Computed values

Crystal  Case  Functional  Remark  Result
an O vacancy with added N near the interface of amorphous SiO2 on amorphous InGaZnO4  0.7 Å into the amorphous InGaZnO4 from interface 2  HISS  one site in one model; a lower structure may be missing; not checked against measurements  energy released on binding a free N atom, with the defect in charge state +2 both before and after 1.84 eV; energy required to remove the N atom to a free atom, with the Fermi level at midgap of amorphous InGaZnO4 1.84 eV; energy required to remove the N atom to a free atom, with the Fermi level at the CBM of amorphous InGaZnO4 5.42 eV
O-deficient site (V_O) with added N close to the a-Al2O3/a-InGaZnO4 interface  2.5 Å into the a-InGaZnO4 from interface 2  r²SCAN  one site in one model; a nearby site is lower; a lower state of another sort isn't counted; includes a wider rearrangement of the stack; not checked against measurements  energy released on binding a free N atom, with the defect in charge state +1 both before and after 5.01 eV